Computed values

Crystal  Space group  System  Functional  Remark  Result
diniobium nitride  No. 162  Li_{Nb} center  r2SCAN meta-GGA  not checked against measurements  heat of solution of lithium (references: bulk Li and bulk Nb) 1.18 eV
HZO  No. 7  Ti_{Hf}–Sr_{Hf} center, polar orthorhombic phase, Hf and Zr in alternate (001) planes, charge -1, spin 1/2, about C1 symmetry, nucleus: Hf with 7 O at 2.04 to 2.27 Å, 3.14 Å from the atom with the most spin  HSE06 hybrid DFT  this charge is never the stable one; the isotropic part lacks core polarization  A_iso(¹⁷⁷Hf) -5.60 MHz; dipolar ¹⁷⁷Hf hyperfine coupling constant T (A∥ = a_iso + 2T) -0.24 MHz
O vacancy near the a-SiO2/monolayer-MoS2 interface  -  5.5 Å into the amorphous SiO2 from interface 2, at a site bonded to 2 Si, Fermi level at the VBM of monolayer MoS2, against O2 molecules  HSE06+D3(BJ)  one site in one model; not checked against measurements  ΔE_f, charge state +1 7.03 eV; ΔE_f, charge state 0 5.25 eV
amorphous mixed oxide of indium, gallium and zinc in the atomic proportions 1:2:1  -  O atom (bonded to 1 In, 1 Ga and 1 Zn; 2.90 Å from the defect) at an O vacancy with one H 3.9 Å away (charge -1; as H on metal; the missing O was bonded to 2 Ga and 1 Zn; the metals nearest to the vacant site are Ga at 1.3 Å, Ga at 2.1 Å, In at 2.1 Å, Ga at 3.3 Å and Ga at 3.4 Å)  LAK on r2SCAN geometries  such values missed their lab check; a learned potential made the glass; metals trap two of the electrons, and in HSE06 such forms are almost never as stable as charge +1  ¹⁷O quadrupolar coupling constant C_Q 5.20 MHz
reaction Al(CH2CHCH2)(N(CH3)2)2* → Al(CH2CHCH2)(N(CH3)2)* + N(CH3)2* on Al-terminated Ni2Al3(10-11)  -  -  optB88-vdW//rev-vdW-DF2  this method puts whole depositions too far uphill  ΔE_r (each adsorbed species calculated separately) -0.60 eV
diffusion of the pair of substitutional Sn and a vacancy on Si sites along the (011) twin boundary in C54 TiSi2  -  with a the shortest axis and c the longest  RPBE  not checked against measurements  segregation energy relative to the same defect in bulk TiSi2 (negative = favourable) -1.03 eV
amorphous In-Ga-Zn oxide (In:Ga:Zn = 3:2:1)  -  O atom (bonded to 2 In and 2 Ga; 3.25 Å from the defect) at interstitial H (charge +1; as a hydroxyl; nearest metals Ga at 2.3 Å, Zn at 2.5 Å, Ga at 2.7 Å, In at 2.7 Å and Ga at 3.0 Å)  r2SCAN meta-GGA  not checked against measurements; a learned potential made the glass; without the cell's charged background, about 0.2 eV higher per unit of positive charge; with the core hole its sign may differ  initial-state O 1s core-level shift (CLS) from the mean O binding energy in the defect-free film 0.42 eV; initial-state contribution to the O 1s binding energy shift, referenced to the same atom with no defect present 0.05 eV
interstitial Cl in amorphous Ga-Zn oxide (Ga:Zn = 2:1)  -  Fermi level at the conduction band minimum, against ½Cl2  HISS  a learned potential made the glass; not checked against measurements  site-to-site variation (standard deviation) of ΔH_f for the defect with charge -1 0.52 eV
clean m-HfO2(001)  -  N atom (bonded to N, and to O and Hf of the surface) of intact adsorbed N2O, coverage 0.95 per nm²  PBEsol ΔSCF on r2SCAN+rVV10 geometries  not checked against measurements; the surface is metastable, as it has a lower form; less sure, as electrons probably drifted into a level that the hole pulls down  ΔBE(N 1s) vs. N bonded to N in N2O(g) -1.50 eV
bimolecular oxidative-addition reaction between Ir(CH2CHCH2)(CO)2(g) and SiH4(g) producing IrH(CH2CHCH2)(SiH3)(CO)2(g)  -  -  transition-state theory with Eckart tunneling on PBE0-D3(BJ)//ωB97X-D3(BJ)  the same calculation in ωB97M-V missed its lab check on rates; overstated, as the saddle lies below the reactants; may be far slower at low pressure  log10 k_HPL at 100 °C (k in cm³/molecule/s) -12.7; log10 k_HPL at 200 °C (k in cm³/molecule/s) -12.7; log10 k_HPL at 300 °C (k in cm³/molecule/s) -12.6; log10 k_HPL at 400 °C (k in cm³/molecule/s) -12.6
SiH2I2 + SiF4 → SiHFI2 + SiHF3 (gas-phase ligand exchange)  -  -  PW6B95-D3(BJ)//ωB97X-D3(BJ)  not checked against measurements  enthalpy change from reactants to products at 298 K 11.4 kJ mol⁻¹
isolated Pt adatom on Cu(110) under 1.5% biaxial tensile strain  -  -  transition-state theory on RPBE with r2SCAN+rVV10's prefactor  not checked against measurements  per-path rate constant for hopping in the lowest-barrier direction at 25 °C 52000 s⁻¹; per-path rate constant for hopping in the lowest-barrier direction at 100 °C 1.7e+06 s⁻¹; per-path rate constant for hopping in the lowest-barrier direction at 250 °C 9.1e+07 s⁻¹; per-path rate constant for hopping in the lowest-barrier direction at 400 °C 8.2e+08 s⁻¹
reaction of MoI4 with Si2H6 to form Mo(SiH3)I3 and SiH3I in the gas phase  -  -  r2SCAN-D4//ωB97X-D3(BJ)  not checked against measurements  enthalpy change from reactants to products at 298 K 35.3 kJ mol⁻¹
fluorinated alpha-Al2O3 (0001) bearing 5.1 on-top F/nm² and 5.1 bridge-bonded F/nm²  -  recoil ejection of AlF from the surface, kick along the outward normal to the group AlF as a whole with ligands that it shared with its neighbours, which has 5 Al-O and 2 F-Al bonds to the surface and whose Al lies 3.24 Å below the highest atom, 1.37 nm² cell at 0 K  r2SCAN meta-GGA  not checked against measurements  energy to remove a neutral AlF fragment to infinity without any relaxation 14.45 eV
C on O's site with added H near the interface of amorphous Al2O3 on amorphous InGaZnO4  -  0.1 Å into the amorphous InGaZnO4 from interface 2  HISS  one site in one model; one charge is only metastable; the glass itself may hold the carrier; the passivant doesn't stay bonded at the defect; includes a wider rearrangement of the stack; an unsure charge correction; its depth differs with its charge; the same calculation in HSE06 missed its lab check  E_t − E_v (+5/+4), a-InGaZnO4 3.93 eV
amorphous mixed oxide of indium, gallium and zinc in the atomic proportions 2:1:1  -  metal atom (of those within 4 Å) whose 1s level changes most at interstitial H (charge +1)  LAK on r2SCAN geometries  such values missed their lab check; a learned potential made the glass; some sites include a lasting rearrangement of the glass  ⁷¹Ga nuclear quadrupole coupling constant C_Q (mean absolute value, 7 sites with Ga in that position) 19.6 MHz; ⁷¹Ga QCC magnitude (C_Q), min. of 7 sites where the metal is Ga 15.0 MHz; upper end of the range of unsigned ⁷¹Ga quadrupole couplings C_Q at 7 such gallium sites 25.6 MHz; 1σ variability of the ⁷¹Ga QCC magnitude (C_Q) among 7 Ga sites 4.0 MHz
MgAl2O4 spinel  Fd-3m  interstitial K  r2SCAN meta-GGA  -  QTAIM charge of the K atom with the defect in the +1 charge state 0.71 e
reaction Ir(MeCp)(cod)* + O* → Ir(cyclo[CCH2CH2CHCHCH2CH2CH])(MeCp)* + OH* on Ir(111) precovered with 7.4 O per nm²  -  1.61 nm² cell, cod: 1,5-cyclooctadiene  rev-vdW-DF2  this method missed its lab check on clean surfaces' barriers; includes a transfer of charge that depends on the cell, and is probably overstated  activation energy relative to the separately adsorbed reactants 1.26 eV
the reaction Si3H8* → SiH3SiH2SiH2* + H* on Si-terminated CoSi2(111) precovered with 6.3 CH2CHCH2 per nm²  -  1.12 nm² cell  rev-vdW-DF2  not checked against measurements; the surface itself rearranges; the layer rearranges into a higher form than its reference, and a lower one may exist; an adsorbed state may be short-lived; the search may have missed a lower arrangement of the layer  ΔE_r (each adsorbed species calculated separately) 1.01 eV
monoclinic zirconia  No. 14  Ge_{Zr}–F_{O} center, charge 0, spin 1/2, on the O site with 3 Zr at a mean 2.09 Å, about C1 symmetry, nucleus: Zr with 7 O at 2.06 to 2.28 Å, 3.74 Å from the atom with the most spin  PBEsol on HSE06 geometries  this charge is never the stable one  quadrupolar coupling constant of ⁹¹Zr -20.6 MHz; spin-up minus spin-down electron count in the atom's Voronoi cell 0.006 electrons
amorphous In-Zn oxide (In:Zn = 2:1)  -  O atom (bonded to 3 In; 3.76 Å from the defect) at an O vacancy (charge +2; the missing O was bonded to 3 In; nearest metals In at 2.4 Å, In at 2.5 Å, Zn at 2.8 Å, In at 3.2 Å and In at 3.4 Å)  HSE06 on r2SCAN geometries  such values missed their lab check; a learned potential made the glass  ¹⁷O quadrupolar coupling constant C_Q 4.58 MHz
a-In-Zn-O (cation ratio In:Zn = 1:5)  -  O atom (bonded to 4 Zn; 2.33 Å from the defect) at an O vacancy holding one H (charge +1; as H on metal; the missing O was bonded to 1 In and 3 Zn; nearest metals Zn at 2.1 Å, Zn at 2.2 Å, Zn at 2.4 Å, In at 2.4 Å and Zn at 3.1 Å)  LAK on r2SCAN geometries  such values missed their lab check; a learned potential made the glass  ¹⁷O quadrupolar coupling constant C_Q -2.18 MHz
Cl-for-O substitution in amorphous In-Zn oxide with 1 In to every 2 Zn  -  mean over sites  HSE06 + transition-state theory with r2SCAN prefactors  a learned potential made the glass; not checked against measurements; a lower hop is often missed; one hop doesn't show how mobile it is  log₁₀(k/s⁻¹) for the lowest-barrier Cl hop to another site, q = +1, 100 °C -13.5; log₁₀(k/s⁻¹) for the lowest-barrier Cl hop to another site, q = +1, 250 °C -5.9; log₁₀(k/s⁻¹) for the lowest-barrier Cl hop to another site, q = +1, 400 °C -1.7
zinc-blende GaAs  F-43m  Zn on Ga's site next to a vacancy of As, charge -1, spin 1/2, about Cs symmetry, nucleus: As with 4 Ga at 2.45 to 2.49 Å, 2.49 Å from the atom with the most spin  HSE06 hybrid DFT  this charge is never the stable one  eQV_zz/h at the ⁷⁵As nucleus 22.7 MHz; quadrupolar asymmetry parameter η_Q 0.52; spin-up minus spin-down electron count in the atom's Voronoi cell 0.055 electrons; s contribution to the site's PAW-sphere spin magnetisation 0.006 electrons; PAW-sphere p spin population of the atom 0.021 electrons; atomic d spin population ρ_d (PAW sphere) 0.002 electrons